compound, space group, system, method, remark, calculated band gap [eV], experimental value
Zn5CdSe2Te4, #156, -, PBEsol+U, -, 0.66, -
Cu2MgGeTe4, #121, at p = 2 GPa, DFT-HSE06, -, 1.01, -
ZnSrBaB2O6, #8, -, mTASK, -, 5.91, -
intermetallic CuRhAl2, #123, -, r²SCAN-L, -, 0.00, -
intermetallic Ti2WNi, #225, uniaxial [001] strain of +1%, DFT-PBEsol, -, 0.00, -
In2ZnSSe3, #1, -, WC, -, 1.03, -
PbSn5S6 (lead tin sulfide), #12, -, DFT (LDA), -, 0.00, -
RbBeCl3, Cmc21, +2.4% uniaxial strain along [001], HISS, -, 7.37, -
BeHgS2, P-4m2, -1.5% uniaxial strain along [001], DFT (LDA), -, 1.16, -
diamond-cubic germanium, -, -, DFT-HSE06, -, 0.77, -
Cs2LiGaCl6 (cesium lithium gallium chloride), #164, -, r²SCAN+SOC, -, 4.02, -
MgZnSSe, Pmm2, at 1 GPa, DFT-HSE06, -, 3.24, -
InB4N3P2, Cm, -, DFT-HSE06, -, 0.00, -
intermetallic Sc3AuIn2, #123, -, DFT-HSE06, doubtful: it relaxed to a cell whose proportions differ from the given one's by over 8%, 0.00, -
PbGe2Br6, #12, -, r²SCAN+rVV10, -, 2.47, -
intermetallic WNi2, #191, -, HISS, -, 0.00, -
LaSi2NbO8, #82, -, DFT-HSE06, -, 3.89, -
Pb6GeSn5, P3m1, -, DFT-HSE06, -, 0.00, -
HfSSe, #11, -, DSH, -, 1.58, -
CdHg3Te4 (cadmium mercury telluride), #38, -, LDA (VWN), -, 0.00, -
Y2SSe2, #71, at the lattice parameters of Sc2SSe2, HSE12, -, 1.37, -
RuGe2 (ruthenium germanide), #12, at p = 20 GPa, DFT (LDA), -, 0.00, -
intermetallic SrMgCu2Ga2, #164, at the lattice parameters of SrMgAu2Ga2, r²SCAN+SOC, -, 0.00, -
AlB2N3, P3m1, at 10 GPa, DFT-HSE06, -, 4.37, -
La2RhCuC (lanthanum rhodium copper carbide), #123, -, HSE12+SOC, -, 0.00, -
CsRb2MgBr5 (cesium rubidium magnesium bromide), #71, ε_biax = +0.75% in the (100) plane, DD-r²SCANH+SOC, -, 6.79, -
ScLuTe2BrCl, #25, -, HSE06+D3, -, 1.35, -
intermetallic Ta2W3, #166, -, DFT-PBEsol, -, 0.00, -
InBNP, #160, at p = 5 GPa, HSEsol, -, 0.99, -
AlSiP, #160, ε_biax = +1.5% in the (11-20) plane, PBEsol0, -, 2.27, -
K2HgTe (potassium mercury telluride), #225, -, DSH, -, 2.65, -
trigonal LN, -, ε_biax = -1% in the (11-20) plane, TPSS, -, 3.76, "unstrained LiNbO3 (R3c): optical gap = 3.85 eV (single crystal, congruent composition, absorption edge at 322 nm)"